First-principles data

Compound; System; Theory; Remark; ω_max(Γ) [cm^-1]
hcp Cu; ε_biax = -1.2% in the (112̄0) plane; GFN1-xTB (tight binding); without LO-TO splitting; 159